Simulation summary

r2SCAN + spin-orbit coupling run on CsLi4NbO5 (P-1) finished: valence spin splitting = 0.00 meV, valence spin splitting coefficient α = 0.00 eV Å, conduction spin splitting = 0.00 meV, conduction spin splitting coefficient α = 0.00 eV Å
r2SCAN meta-GGA run on Li2Ba3V2O7Cl4 (C2/m) finished: elastic constant (C46) = -1.1 GPa
r2SCAN+U run on LiPbNpBr6 (P-31c) finished: net moment = 0.44 μB/atom
r2SCAN meta-GGA run on NaLiGe4O9 (Pca21) finished: energy above hull = 0.0 meV/atom, cohesive energy = 4.84 eV/atom, density = 4.43 g/cm³
r2SCAN+rVV10 run on Rb2NaInP2 (Ibam) finished: nearest neighbours (In–P) = 2.64 Å, nearest neighbours (Na–P) = 2.92 Å, nearest neighbours (Rb–P) = 3.47 Å
r2SCAN meta-GGA run on YMgAu2 (Fm-3m) finished: nearest neighbours (Mg–Au) = 2.99 Å, nearest neighbours (Y–Au) = 2.99 Å
r2SCAN+rVV10 run on Y8As3PSe3 (R-3m) finished: energy of formation = -1.84 eV/atom
r2SCAN meta-GGA run on Mg3Rh4Sb (R-3m) finished: volume = 15.1 Å³/atom
r2SCAN+rVV10 run on La4GeSb2Se (P2/m) finished: absorption of a small sphere in water (400 to 700 nm) = 13 μm²/μm³, absorption of a small sphere in water (700 to 1350 nm) = 6.8 μm²/μm³
HSE06 hybrid DFT run on Li6Pu2O7 (P-1) finished: theoretical least direct gap = 3.16 eV
r2SCAN meta-GGA run on Sr4Pt3Si (Pmm2) finished: energy of formation = -0.82 eV/atom
HSE06 hybrid DFT run on Ba3BiZr2O9 (P-3m1) finished: theoretical least direct gap = 2.98 eV